## CoCu₃ [Cmmm]
vdW-DF-C09 results
total magnetic moment per atom: 0.36 μB/atom

## MgCu₂ [I4/mmm], +3% uniaxial strain along [100], other dimensions held
PBE+D3(BJ) results
mean density of states in a window of roughly ±0.2 eV centred on EF: 0.309 states/eV per atom
average Fermi velocity: 10.68 10⁵ m/s
longitudinal stress in uniaxial tension (+) or compression (−): 2.540 GPa

## NaPb [P4/mmm]
r²SCAN results
mean density of states in a window of roughly ±0.2 eV centred on EF: 0.440 states/eV per atom
average Fermi velocity: 10.66 10⁵ m/s
modulus of rigidity (Hill average): 15.44 GPa
Hill-averaged Young's modulus: 39.21 GPa
elastic modulus C11: 56.94 GPa
elastic modulus C12: 17.70 GPa

## CoPtPd₂Si₄ [Pm]
BLYP results
mean density of states in a window of roughly ±0.2 eV centred on EF: 0.296 states/eV per atom

## NiHf₂ [Fm3̄m]
PW91 results
mean density of states in a window of roughly ±0.2 eV centred on EF: 1.473 states/eV per atom
average Fermi velocity: 2.925 10⁵ m/s

## Sc2AsPO8 [I-4m2], -1.5% biaxial strain in the (001) plane
GGA-PBE results
computed min. direct gap: 4.394 eV

## TiSiC₂ [P6₃mc]
GGA-PBE results
modulus of rigidity (Hill average): 75.55 GPa
Hill-averaged Young's modulus: 198.8 GPa
elastic modulus C11: 332.8 GPa
elastic modulus C12: 110.3 GPa
elastic modulus C13: 94.50 GPa

## Ga2Te3 [R-3m]
PBE+D3(BJ) results
ΔEf: -0.19 eV atom⁻¹
measured: Ga2Te3 (α, F-43m): formation enthalpy -239 kJ/mol, or -0.495 eV/atom

## SnZrSe₄ [I4̄], +3% biaxial strain in the (001) plane, other dimensions held
r²SCAN results
hole eff. mass (directional harmonic avg.): 1.061 m₀
strain-induced change in total energy: 3.328 meV/atom
average in-plane normal stress (+ tensile, − compressive): 0.541 GPa

## BaSnSe₂Te, isolated sheet
WC results
remark: doubtful
electron work function: 5.36 eV

## SnHf2SiO8 [Pmmm]
HSE06@PBE results
computed energy band gap: 4.13 eV

## Ga₂B₃P₅ [Imm2], +1.2% uniaxial strain along [001]
HSE06@PBE results
computed energy band gap: 0.99 eV